Calculated properties

1. FeMnLaSrO<sub>6</sub> [R3]: r2SCAN+U cell volume per atom 11.6 Å^3/atom
2. CaNa<sub>3</sub>Cl<sub>3</sub> [Pm-3m]: r2SCAN+rVV10 mass per unit volume 1.93 g cm⁻³, formation energy with respect to competing phases 227 meV per atom, cohesive energy E<sub>c</sub> 2.98 eV/atom
3. LiRhGeO4 [Imma], element: Li: DFT (r2SCAN) mean binding energy of lithium in the compound 4.72 eV/atom, V<sub>avg</sub> for 100% Li extraction 4.72 V, ΔV/V<sub>0</sub> on Li insertion (V<sub>0</sub> = volume of the Li-free host) -0.1 %, E<sub>hull</sub> of the fully Li-depleted phase (that phase excluded from the hull) 213 meV per atom, average voltage for complete lithium deintercalation 4.72 V
4. BaB<sub>2</sub>S<sub>4</sub> [Cc]: DFT (r2SCAN) mass per unit volume 3.15 g cm⁻³, formation energy with respect to competing phases -47 meV per atom, cohesive energy E<sub>c</sub> 4.90 eV/atom
5. KNiAs [P4/nmm]: r2SCAN+rVV10 formation energy per atom -0.39 eV/atom
6. CrSrSb [P4/nmm]: DFT (r2SCAN) highest magnetic moment on any atom 3.95 μ_B, saturation magnetic polarisation J<sub>s</sub> 0.00 T, energy by which FM order is favored over the best competing order -328 meV per magnetic atom
7. Rh<sub>5</sub>CrSc<sub>2</sub>B<sub>2</sub> [P4/mbm]: DFT-PBE mass per unit volume 8.37 g cm⁻³, formation energy with respect to competing phases 39 meV per atom, cohesive energy E<sub>c</sub> 6.04 eV/atom, electronic density of states at the Fermi level N(E<sub>F</sub>) 0.49 per eV per atom
8. VCrLiF<sub>6</sub> [P4<sub>2</sub>nm]: DFT-PBE formation energy per atom -2.70 eV/atom
9. CaYO<sub>4</sub>N [Cmm2]: DFT-PBEsol average linear CTE at 300 K from full quasi-harmonic PBEsol calculations 16.9 ppm/°C, degree of compensation of positive thermal expansion by NTE modes at T = 300 K, calculated with PBEsol 0.0 %
10. W<sub>2</sub>YCsO<sub>8</sub> [Pccm]: hybrid DFT (HSE06) calculated minimum direct band gap 5.97 eV, mass per unit volume 5.97 g cm⁻³, formation energy with respect to competing phases 21 meV per atom
11. Zr3AlC2 MAX phase [P63/mmc]: DFT (r2SCAN) mass per unit volume 5.61 g cm⁻³, formation energy with respect to competing phases 18 meV per atom, cohesive energy E<sub>c</sub> 6.84 eV/atom, electronic density of states at the Fermi level N(E<sub>F</sub>) 0.26 per eV per atom [lab value: density = 5.77 g/cm³ (theoretical density from lattice parameters)]
12. CuMnP [P4/nmm]: r2SCAN+rVV10 formation energy per atom -0.38 eV/atom
13. HfU<sub>2</sub>O<sub>6</sub> [P2<sub>1</sub>/m]: DFT (r2SCAN) mass per unit volume 10.82 g cm⁻³, cohesive energy E<sub>c</sub> 7.45 eV/atom
14. SrLi<sub>5</sub>O<sub>2</sub>N [P6<sub>3</sub>/mmc]: DFT (r2SCAN) cell volume per atom 10.4 Å^3/atom
15. Zn<sub>2</sub>SrAs<sub>2</sub> [P-3m1], start: HSE06: derived from G0W0@HSE06 G0W0 correction to the HSE06 band gap 0.36 eV
16. Ca4SnO6 [R-3c]: r2SCAN+U cell volume per atom 13.4 Å^3/atom